Calculations on a neutral Mo-site vacancy in V2WMoTe8 (P3m1) (48-atom cell, chemical potentials of the pure elements) with r2SCAN (remark: doubtful: it includes the strain energy of another functional's geometry) yield a formation energy of 3.3 eV.
With r²SCAN+D3(BJ), we obtain for neutral Au on the Pt site in PtAu4Ag (Cmmm) (36-atom cell, chemical potentials of the pure elements) a formation energy of -0.1 eV.
With PET-OMat-S (machine-learned potential), we obtain for neutral W on the Pt site (site 2 of 2) in WPt3 (Pmmn) (32-site supercell, μ_W at the W-rich limit) a formation energy of 0.2 eV.
Calculations on a neutral C-site vacancy (next to 1 Nb and 5 Ta) in TiTa3NbC5 (Cm) (30-atom cell, chemical potentials of the pure elements) with optB88-vdW (remark: doubtful: it includes the strain energy of another functional's geometry) yield a formation energy of 0.7 eV.